Simulation summary

Compound & Space group & System & Theory & Remark & Result \\
\hline
amorphous Si3N4 with 4.3 NH2 and 4.3 NH per nm² & - & full inhibitor layer of hexafluoroacetylacetone (enol) (bound by Hhfac + NH2* → C5HO2F6* + NH3), 1.16 nm² cell, 1.7 molecules per nm² & rev-vdW-DF2//r²SCAN+rVV10 & r2SCAN+rVV10 missed its lab check on layers' densities and losses; one patch of a glass that a learned potential made; the slab has a lower form & average reaction energy per molecule -0.56 eV; ΔE_rxn for re-adsorbing the most weakly bound molecule -0.54 eV \\
polar o-ZrO2 with 6.25% of the cations replaced by Bi and 1.56% of the O sites left vacant as compensation & - & stress-free, one quasi-random Zr30Bi2O63 cell, uniform polarization reversal with oxygen crossing the cation planes, through Pbcm & DFT-PBEsol & the same calculation in r2SCAN+rVV10 missed its lab check; real films switch at far lower fields & ideal coercive field from the steepest point of the switching energy profile, forward 15.3 MV/cm; Ec (intrinsic, max. path slope, backward) 13.6 MV/cm \\
BPSG (Si28B6P4O75 model, Si:B:P = 14:3:2) & - & reaction Si-O + NH3 → Si-NH2 + H-O of one molecule with one Si-O bond, at one 1.61 Å bond picked as typical, with the attacked Si bonded to 4 O, and the leaving O to 2 Si at an angle of 150° to the bond, with the molecule beside it, before it reacts & r²SCAN+rVV10 & the glass is a bond-switching model; other bonds change too & Si–O distance (attacked atom to leaving atom) 1.61 Å; Si–N_mol distance at the attacked Si 3.40 Å; separation between the incoming molecule's N and the transferred H 1.02 Å; r(leaving O···transferred H) 2.74 Å \\
polar o-phase (Pca21) HfO2 (011) film with 8 layers of metal ions and vacuum on both sides & - & polar axis c, with 1 × (O²⁻ added on the positive face and O²⁻ taken off on the negative face) per 37 Å² cell & PBEsol on r²SCAN+rVV10 geometries & not checked against measurements; includes the effect of the field from its faces' net charge; it may have no barrier to the lower form; rough, as the bare film leaves this phase; only metastable & formation energy per surface charge pair, referenced to the bare film (negative values are favorable) 1.883 eV \\
bare Mo(110) versus amorphous SiO2 with 4.1 OH per nm² & - & initial uptake of tricarbonyl(cycloheptatriene)molybdenum after the inhibitor 3-hexyne (100 Pa; a full layer wherever it stays), precursor at 10 Pa & transition-state theory on optB88-vdW//r²SCAN+rVV10 (no better than guessing on published processes) & r2SCAN+rVV10 missed its lab check on sticking probabilities; first steps on ideal surfaces, not a film's selectivity; one patch of a glass that a learned potential made; the limits are for a further step that takes 1 s or no time; the slab has a lower form; this approach missed its lab check on selectivity; uptake on Mo(110) is rough; uptake on SiO2 may be too low & lower limit of log10 of the uptake-rate ratio Mo(110)/SiO2 at 150 °C -26.6; lower limit of log10 of the uptake-rate ratio Mo(110)/SiO2 at 250 °C -20.3; lower limit of log10 of the uptake-rate ratio Mo(110)/SiO2 at 350 °C -17.5; upper bound on log10 of the uptake-rate ratio, Mo(110) to SiO2, at 150 °C -22.8; upper bound on log10 of the uptake-rate ratio, Mo(110) to SiO2, at 250 °C -16.6; upper bound on log10 of the uptake-rate ratio, Mo(110) to SiO2, at 350 °C -12.4 \\
[In(C3H5O3)(H2O)4]²⁺(aq) & - & octahedral, singlet, ligand bound by 1 alcohol OH and 1 carboxyl O, protonated at coordinated alcohol O; ligand, in any protonation state: L-lactate & ωB97M-V/SMD//B3LYP-D4 with no outer waters & - & highest occupied MO energy -10.553 eV; energy of the lowest unoccupied molecular orbital (which may be diffuse) -0.075 eV; continuum solvation free energy ΔG_solv -1078.9 kJ mol⁻¹; dipole moment about the center of mass 23.11 D \\
electron-impact ion-pair formation from gas-phase IrHF giving IrF⁺ and H⁻ & - & - & r²SCAN-D4//ωB97X-D3(BJ) & not checked against measurements; a ground state's spin is unsure & thermochemical threshold at 0 K 11.69 eV \\
the reaction SiHCl* → SiCl* + H* on Cu(111) & - & - & harmonic transition-state theory on optB88-vdW//rev-vdW-DF2 & the same calculation in rev-vdW-DF2 missed its lab check on barriers & log10(kf/s⁻¹) at 200 °C 10.1; log10(kf/s⁻¹) at 300 °C 10.5; log10(kf/s⁻¹) at 400 °C 10.9; log10(k_rev/s⁻¹) at 300 °C, per site at unit coverages 10.4 \\
gas-phase reaction AlH3 + HF → AlH2F + H2 & - & - & ωB97M-V//PBE0-D3(BJ) & - & reaction enthalpy change, ΔH_rxn (298 K) -174.4 kJ mol⁻¹; Gibbs free energy of reaction at 298 K and 1 bar -172 kJ mol⁻¹; Gibbs free energy of reaction at 500 K and 1 bar -170 kJ mol⁻¹; Gibbs free energy of reaction at 700 K and 1 bar -169 kJ mol⁻¹ \\
copper dialuminide (CuAl2) & I4/mcm & freestanding 0.8-nm-thick (100)-oriented thin film, 8 atomic layers, both faces Al-terminated and cut 1.09 Å above the next Al layer, with 3.5 F atoms/nm² adsorbed in an ordered layer on the top face, 300 K, current along [001] & DFT (r2SCAN) & not checked against measurements & Sharvin conductance per width GSh/W at a Fermi-level offset of -0.2 eV 7.59 G₀/nm; Sharvin conductance per width GSh/W at a Fermi-level offset of -0.1 eV 7.78 G₀/nm; Sharvin conductance per width GSh/W at a Fermi-level offset of +0.1 eV 6.85 G₀/nm; Sharvin conductance per width GSh/W at a Fermi-level offset of +0.2 eV 7.10 G₀/nm \\
the gas-phase reaction Sb(OEt)3 + HF → SbF(OEt)2 + EtOH & - & - & transition-state theory on ωB97M-V//PBE0-D3(BJ) & not checked against measurements; the reactants first form a complex; the barrier from the reactants' complex may be much higher & log10(k_obs/s⁻¹) under pseudo-first-order conditions, 100 Pa co-reactant, 200 °C 3.6; log10(k_obs/s⁻¹) under pseudo-first-order conditions, 100 Pa co-reactant, 300 °C 3.3; log10(k_obs/s⁻¹) under pseudo-first-order conditions, 100 Pa co-reactant, 400 °C 3.1 \\
amorphous SiCN:H with a hydrogen content of 39 at.% (simulation cell Si36N22C28H54) & - & reaction Si-N + HF → Si-F + H-N of one molecule with one Si-N bond, at one 1.76 Å bond picked for a low transition state, with the attacked Si bonded to 1 H, 1 N and 2 C, and the leaving N to 3 Si at angles of 106° and 117° to the bond & r²SCAN on r²SCAN+rVV10 geometries & the same calculation in r2SCAN+rVV10 missed its lab check on reaction energies; the glass is a bond-switching model & E(product) − E(empty glass) − E(free molecule) -1.18 eV \\
hexafluoroacetylacetone (enol) adsorbed on Co(0001), with a full layer of H in fcc hollows & - & coverage 1.19 per nm², intact & r²SCAN+rVV10 & - & distortion energy of the surface on adsorption 0.00 eV; adsorbate deformation energy 0.03 eV; ΔE_int of the deformed adsorbate and slab -0.66 eV; nonlocal vdW term of the adsorption energy -0.54 eV \\
indium gallium zinc oxide (InGaZnO4) & P2/m & defect pair of aluminum replacing gallium and interstitial oxygen, Ga and Zn ordered in rows, charge +1, spin 1/2, about Cs symmetry, nucleus: In with 6 O at 2.16 to 2.24 Å, 4.62 Å from the atom with the most spin & hybrid DFT (HSE06) & the isotropic part lacks core polarization & ¹¹⁵In HFC tensor principal value closest to zero -10.3 MHz; ¹¹⁵In A-tensor principal component (middle in magnitude) -10.7 MHz; largest-magnitude principal component of the indium-115 hyperfine interaction -11.0 MHz \\
clean (100) surface of TiN & - & reaction Hacac → acac* + H* (by O-H scission, with the H going to the surface's N; Hacac = acetylacetone (enol)), 1.16 nm² cell & rev-vdW-DF2//r²SCAN+rVV10 & r2SCAN+rVV10 missed its lab check on barriers; a structure isn't fully relaxed & energy barrier with respect to the adsorbed state 0.78 eV; transition-state energy relative to the separated reactants -0.92 eV \\
a-SiO2 with an OH site density of 4.1 sites/nm² & - & Mo(C6H6)2 adsorbed on a full inhibitor layer of (dimethylamino)trimethylsilane (bound by SiMe3(NMe2) + H* → SiC3H9* + C2H7N; 2.8 per nm²), less one molecule per cell,, 1.45 nm² cell, gas at 10 Pa & transition-state theory on HSE06-D3(BJ)//r²SCAN+rVV10 & not checked against measurements; a structure isn't fully relaxed; one patch of a glass that a learned potential made; the slab has a lower form; with estimated vibrations & log10 of the equilibrium fractional coverage by the intact molecule at 250 °C, ignoring reactions -5.7 \\
rhodium aluminide (RhAl) & Pm-3m & freestanding 3.13-nm-thick (100)-oriented thin film, 21 atomic layers, both faces Al-terminated, 300 K, current along [010] & DFT (r2SCAN) & not checked against measurements; magnetic here, unlike the bulk, perhaps spuriously & Sharvin conductance per width GSh/W at a Fermi-level offset of -0.2 eV 17.7 G₀/nm; Sharvin conductance per width GSh/W at a Fermi-level offset of -0.1 eV 19.3 G₀/nm; Sharvin conductance per width GSh/W at a Fermi-level offset of +0.1 eV 22.3 G₀/nm; Sharvin conductance per width GSh/W at a Fermi-level offset of +0.2 eV 24.6 G₀/nm \\
gaseous niobium pentachloride (NbCl5) & - & Cl atom (bonded to Nb; Cl-Nb 2.32 Å; one of 2 alike), isolated molecule & RPBE ΔSCF on r²SCAN+rVV10 geometries & its lab check passed, but lacked some of these elements & Cl 2p3/2 core-electron binding energy (CEBE) relative to vacuum after calibration to a single measured line 205.34 eV; Cl 2p3/2 core-electron binding energy shift (ΔCEBE) relative to Cl bound to H in an isolated HCl molecule -2.05 eV \\
diamond-cubic germanium & Fd-3m & monovacancy, at the measured lattice, charge -3, spin 1/2, about C1 symmetry, nucleus: Ge with 3 Ge at 2.49 to 2.54 Å, 3.19 Å from the atom with the most spin & hybrid DFT (HSE06) & probably depends on the cell's size; sensitive to the k-mesh & Voronoi atomic spin population ρ 0.126 electrons; l = 0 projected spin population in the atom's PAW sphere 0.038 electrons; integrated p spin density inside the atomic PAW sphere 0.046 electrons; d-projected spin magnetization within the atom's PAW sphere 0.001 electrons \\
amorphous oxide with a metal composition of In:Ga:Zn = 1:3:2 & - & O atom (bonded to 3 Ga at 1.86 to 1.90 Å), defect-free, quenched sample 3 & LAK on r²SCAN geometries & such values missed their lab check; a learned potential made the glass & ¹⁷O QCC (C_Q) 5.59 MHz \\
amorphous oxide with a metal composition of In:Ga:Zn = 3:1:2 & - & Zn atom (neighbours O at 1.92, 1.98, 2.01 and 2.03 Å; nearest metal Ga at 3.00 Å; 2.03 Å from the defect) at an O vacancy (charge +2; the missing O was bonded to 2 In and 1 Zn; nearest metals Zn at 2.0 Å, In at 2.3 Å, In at 2.6 Å, Ga at 3.2 Å and Zn at 3.3 Å) & DFT (r2SCAN) & such values missed their lab check; a learned potential made the glass; the sign means little, as η is near 1 & C_Q(⁶⁷Zn) -18.8 MHz; quadrupole asymmetry parameter η 0.96 \\
nonpolar orthorhombic Pbcn polymorph of Hf0.5Zr0.5O2 in which V occupies 6.25% of the metal positions and N occupies 3.12% of the anion positions & - & stress-free, one quasi-random Hf15Zr15V2O62N2 cell & DFT-PBEsol & not checked against measurements & smallest pseudocubic lattice constant 4.925 Å; intermediate-length cell edge in the pseudocubic setting 5.162 Å; maximum pseudocubic lattice parameter 5.676 Å \\
bare Mo(110) surface & - & C atom (in C2H5; bonded to 3 H and C, and to Mo of the surface) of the adsorbed product of the step ZnEt2 → ZnEt* + Et*, coverage 0.89 per nm² & RPBE ΔSCF on r²SCAN+rVV10 geometries & not checked against measurements; the product may have lower forms & C 1s binding energy shift relative to C bonded to 3 H and C in gas-phase diethylzinc, after adding the work function of the adsorbate-free surface -0.92 eV \\
breaking of the Si-Si dimer bond of SiH-Si by OH⁻ in aqueous solution (silicon modeled as a nine-atom Si(100) cage, terminated with H) & - & 3 further explicit waters, etchant at 1 mol/L, associative path & PBE0-D3(BJ)/SMD//B3LYP-D4 & this method missed its lab check; the change with temperature is unreliable & log10 k (Eyring, per bond, k in s⁻¹, 80 °C, 1 M etchant) 3.4 \\
the gas-phase reaction Sc(dmamp)3 → Sc(dmamp)2 + dmamp & - & dmamp: 1-dimethylamino-2-methyl-2-propoxo & PBE0-D3(BJ) & - & r(Sc-O), leaving ligand, reactant geometry 1.961 Å; r(Sc-N), leaving ligand, reactant geometry 2.625 Å; total Mayer-Wiberg bond order to the leaving ligand 0.88; net Bader charge on the leaving group in the reactant -0.71 e; De to unrelaxed fragments 574 kJ mol⁻¹ \\
aqueous [MoCl6]²⁻ ion & - & octahedral, triplet & ωB97M-V/SMD//B3LYP-D4 with no outer waters & a species may have a lower form & Mo partial atomic charge (IAO) 1.20 e; mean IAO ligand charge ⟨q(Cl)⟩ -0.53 e; unpaired spin population on the Mo atom 1.85 \\
amorphous Ga-Zn-O with Ga:Zn = 5:1 & - & O atom (bonded to 2 Ga and 1 Zn; 3.86 Å from the defect) at an O vacancy (charge +2; the missing O was bonded to 2 Ga and 2 Zn; nearest metals Ga at 2.2 Å, Ga at 2.4 Å, Zn at 2.5 Å, Zn at 2.7 Å and Ga at 3.0 Å) & LAK on r²SCAN geometries & such values missed their lab check; a learned potential made the glass; includes a lasting rearrangement of the glass; the sign means little, as η is near 1 & ¹⁷O QCC (C_Q) 4.52 MHz \\
amorphous In-Zn-O with In:Zn = 2:1 & - & In atom (bonded to 6 O; to 5 O without the defect; 3.71 Å from the defect) at an O vacancy (charge 0; the missing O was bonded to 3 In; nearest metals In at 1.7 Å, In at 1.8 Å, In at 2.8 Å, In at 3.3 Å and In at 3.7 Å) & LAK on r²SCAN geometries & such values missed their lab check, which had only other elements; a learned potential made the glass & QCC C_Q for In-115 -219 MHz \\
Hf5Rh2In4 & Pbam & r2SCAN structure, axes c < a < b & PBEsol + Boltzmann transport with a constant relaxation time & the same calculation in r2SCAN missed its lab check on Hall coefficients for a constant mean free path; the mean Hall coefficient's sign depends on the scattering that is assumed; may not be converged; so anisotropic that a polycrystal's value can lie far from the mean & ordinary Hall coefficient R0 at 295 K in a weak field parallel to a (negative for electron-like carriers) -4.92 ×10⁻¹⁰ m³/C; ordinary RH at 295 K (H ∥ b, low-field limit, negative if electron-like) -2.48 ×10⁻¹⁰ m³/C; initial slope dρ_H/dB of the ordinary Hall resistivity at 295 K for B ∥ c (negative if electron-like) -3.96 ×10⁻¹⁰ m³/C; direction-averaged ordinary low-field Hall coefficient RH at 295 K (negative for electrons) -3.78 ×10⁻¹⁰ m³/C \\
Al2NiSc & Cmcm & - & hybrid DFT (HSE06) & not checked against measurements & ρλ along the a axis at constant λ 11.7 ×10⁻¹⁶ Ω m²; product of bulk resistivity and electron mean free path for current along b, with constant mean free path 16.2 ×10⁻¹⁶ Ω m²; resistivity–mean free path product for transport along c, constant-λ approximation 23.8 ×10⁻¹⁶ Ω m²; orientation-averaged ρ₀λ figure of merit in the constant-mean-free-path approximation 15.9 ×10⁻¹⁶ Ω m² \\
gas-phase reaction GeF2 → GeF + F & - & - & a collision-limit estimate on CCSD(T)//PBE0-D3(BJ) & not checked against measurements & log10 k∞ (s⁻¹), upper bound, 200 °C -43.8; log10 k∞ (s⁻¹), upper bound, 300 °C -33.3; log10 k∞ (s⁻¹), upper bound, 400 °C -26.0 \\
clean Si(001)-(2×1) with the top three layers replaced by Ge & - & reaction SiHCl3(g) → SiHCl2* + Cl* (dissociative adsorption; the two halves go to the two atoms of one dimer) at whichever two nearby dimer atoms give the lowest path (bare Ge and bare Ge), 2.36 nm² cell & rev-vdW-DF2//r²SCAN+rVV10 & r2SCAN+rVV10 missed its lab check on barriers & activation energy with respect to the adsorbed reactant 0.47 eV; transition-state energy relative to the separated reactants 0.11 eV; reverse reaction barrier 1.46 eV; overall barrier height, largest energy difference between any state and a later, higher one 0.47 eV \\